First-principles data

Formula, System, Theory, Remark, O K-edge absorption onset at a cross section of 0.25 Mb [eV], Centre of gravity of the oxygen K-edge X-ray absorption spectrum over 528–548 eV [eV], Energy position of peak 1 of 2 in the O K-edge X-ray absorption near-edge structure [eV], "E_peak (O K-edge XAS, 2nd of 2 peaks) [eV]"
low-density non-crystalline InGaZnO4 (mass density 5.53 g/cm³), "O atom (neighbours Ga at 1.80 Å (which has 3 O), Zn at 2.20 Å (5 O), In at 2.22 Å (5 O), In at 2.40 Å (6 O); 2.51 Å from the defect) at an O vacancy (charge +2; the missing O was bonded to 2 In, 1 Ga and 1 Zn; nearest metals Ga at 2.2 Å, In at 2.3 Å, In at 2.6 Å, Zn at 3.7 Å and Zn at 3.7 Å), 1 eV broadening, energy scale calibrated to ZnO's measured peak", LAK with a full core hole on r²SCAN geometries, such values missed their lab check; a learned potential made the glass; includes a lasting rearrangement of the glass, 530.85, 537.92, 532.6, 537.8